CePtSi [I41md, tetragonal] was studied in HSE06, where its average DOS within approximately ±0.2 eV of the Fermi level equals 0.818 states/eV per atom.

Within LDA+U, a film, in (0001) orientation, of barium metal (roughly 14 Å in thickness, outermost Ba sites occupied by Eu) (remark: doubtful) is found to have an average DOS within approximately ±0.2 eV of the Fermi level of 1.383 states/eV per atom.

Within v2-sregTM, a (10-10)-oriented surface of Ni3Sn-type Ti3In (film 5.1 angstroms in thickness) is found to have an average DOS within approximately ±0.2 eV of the Fermi level of 1.196 states/eV per atom.

Within PBEsol, RbAgGaF6 [C2, monoclinic] is found to have an average DOS within approximately ±0.2 eV of the Fermi level of 0.625 states/eV per atom, a G_Hill of 11.36 GPa, an isotropic Young's modulus in the Voigt–Reuss–Hill (VRH) scheme of 30.19 GPa, a Poisson's ratio (Hill) of 0.329, a longitudinal sound speed in the polycrystalline material of 3.367 km s⁻¹ and a transverse sound velocity v_t of the polycrystalline aggregate of 1.700 km s⁻¹.

Within PBEsol, a (100)-oriented surface of CaFeO2Cl [C2/m, monoclinic] (film 14.1 angstroms in thickness) (remark: not the ground state) is found to have an average DOS within approximately ±0.2 eV of the Fermi level of 0.420 states/eV per atom, a spin polarisation of the electronic states near the Fermi level of -55.19 % and a maximum site-projected spin moment of 3.122 μB.

Within HSE06, the (11-20) surface of LaAuCu2 [R3m] (4.3 Å film) is found to have an average DOS within approximately ±0.2 eV of the Fermi level of 0.353 states/eV per atom.

A (100)-oriented surface of La3Ni [Pnma, orthorhombic] (film 3.5 angstroms in thickness) was studied in PBEsol, where its average DOS within approximately ±0.2 eV of the Fermi level equals 2.127 states/eV per atom.

A (100)-oriented surface of SrPd2Ge2 [I4/mmm, tetragonal] (film 4.4 angstroms in thickness) was studied in r2SCAN+rVV10, where its average DOS within approximately ±0.2 eV of the Fermi level equals 0.666 states/eV per atom.

Within HSE06, a (110)-oriented surface of Hf2TiNi [P4/mmm, tetragonal] (film 8.8 angstroms in thickness) is found to have an average DOS within approximately ±0.2 eV of the Fermi level of 0.811 states/eV per atom.

Within MS1, the (100) surface of YRh2As2 [P4/nmm] (8.3 Å film) is found to have an average DOS within approximately ±0.2 eV of the Fermi level of 0.468 states/eV per atom.

Within HISS+SOC, the (11-20) surface of Ni2Ga2Al [P-3m1] (4.0 Å film) is found to have an average DOS within approximately ±0.2 eV of the Fermi level of 0.446 states/eV per atom.

The (11-20) surface of Cr2AlC [R-3m] (4.2 Å film) was studied in r2SCAN, where its average DOS within approximately ±0.2 eV of the Fermi level equals 0.553 states/eV per atom, its spin polarisation of the electronic states near the Fermi level equals 34.48 % and its maximum site-projected spin moment equals 2.657 μB.